{"formula": "TlAlMo2O8", "sg": "P-3m1", "case": "neutral O vacancy (2-fold site), 36-atom cell", "xc": "evGW0@r2SCAN", "remark": "doubtful", "calculated widest band gap in the vicinity of the Fermi level [eV]": 4.149}
{"formula": "MoTa2Zr2C5", "sg": "Cm, #8", "case": "Nb substitutional on Ta (site 1 of 2), 1 out of 6", "xc": "GGA-PBEsol", "density of states within about 0.4 eV of the Fermi energy [states/eV per atom]": 0.304}
{"formula": "Pd7Sr3Si2", "sg": "C2/m, #12", "case": "As substitutional on Si, 1 out of 6", "xc": "GGA-PBEsol", "density of states within about 0.4 eV of the Fermi energy [states/eV per atom]": 0.400}
{"formula": "Sr2Ca3LaTe6", "sg": "C2/m", "case": "K substituting for Sr, 1 in 6", "xc": "HSE", "substitutional energy [eV]": 0.64}
{"formula": "NbS3-I", "sg": "P-1, #2", "case": "Cr substitutional on Nb (site 1 of 2), 1 out of 8", "xc": "r2SCAN+rVV10", "lattice parameter a [Å]": 5.035, "unit-cell edge length b [Å]": 6.773, "unit-cell parameter c [Å]": 9.127, "average distance from the dopant site to its 8 nearest neighbors [Å]": 2.589, "ΔV_atom/V_atom [%]": 0.413}
{"formula": "MnCrNb2", "sg": "P4/mmm, #123", "xc": "HSE", "density of states within about 0.4 eV of the Fermi energy [states/eV per atom]": 0.558}
{"formula": "Ti3TaC2", "sg": "P63/mmc", "case": "P substituting for C, 1 in 16", "xc": "GGA-PBEsol", "density of states within about 0.4 eV of the Fermi energy [states/eV per atom]": 0.613}
{"formula": "Cu2YMg2Ge2", "sg": "R-3m, #166", "case": "Sn substitutional on Ge, 1 out of 8", "xc": "r2SCAN+SOC", "density of states within about 0.4 eV of the Fermi energy [states/eV per atom]": 0.206}
{"formula": "BiSc3Te2", "sg": "Immm, #71", "xc": "GGA-PBEsol", "elastic Debye temperature θD [K]": 258.3}
{"formula": "(001)-oriented Sn6Fe4Mg surface", "sg": "I-42m, #121", "case": "film thickness 9.5 Å", "xc": "optB88-vdW", "remark": "doubtful: it includes the strain energy of another functional's geometry", "surface energy [J m⁻²]": 0.87}
{"formula": "GaAuCa", "sg": "C2/m, #12", "xc": "r2SCAN+SOC", "remark": "doubtful: it includes the strain energy of another functional's geometry", "ΔEf [eV per atom]": -0.76}
{"formula": "La5Ca", "sg": "P4/mmm, #123", "xc": "r²SCAN", "lattice parameter a [Å]": 3.754, "unit-cell parameter c [Å]": 16.21, "volumetric mass density [g/cm³]": 5.343, "⟨dNN⟩ [Å]": 3.677, "min. internuclear distance [Å]": 3.638}
{"formula": "β-Li3PO4", "case": "Br substitutional on O (site 3 of 3), 1 out of 16", "xc": "DFT-LDA", "remark": "doubtful: it includes the strain energy of another functional's geometry", "substitutional energy [eV]": 6.33}
{"formula": "NbAu4Ag", "sg": "P4/mmm", "case": "(110) surface, 6.1 Å film", "xc": "HSE", "density of states within about 0.2 eV of the Fermi energy [states/eV per atom]": 0.523}
{"formula": "CoNiMn2", "sg": "P4/mmm", "xc": "AM05", "net magnetization [Bohr magnetons per atom]": 2.22}
{"formula": "(110)-oriented W4Nb surface", "sg": "C2/m, #12", "case": "film thickness 12.7 Å", "xc": "r²SCAN", "⟨dNN⟩ [Å]": 2.656, "slab thickness between the outermost nuclei [Å]": 11.54, "min. internuclear distance [Å]": 2.553}